First-principles data

compound & symmetry & case & theory & result \\
\hline
Ca$_{2}$PtZn & Amm2 & - & DFT-r2SCAN & density of states within about 0.2 eV of the Fermi energy 0.526 states/eV per atom; Fermi-surface average of v$_{F}$ 4.805 10⁵ m/s; unscreened plasma energy averaged over polarisation directions 4.312 eV; product of resistivity and electron mean free path, averaged over directions 16.46 10⁻¹⁶ Ω m² \\
W$_{2}$Co$_{3}$Al & Cmmm & same cell size and shape as Ti$_{2}$Co$_{3}$Al & DFT-PBEsol & density of states within about 0.2 eV of the Fermi energy 1.067 states/eV per atom; spin polarization around the Fermi energy -10.88 %; maximum site-projected spin moment 0.328 μB \\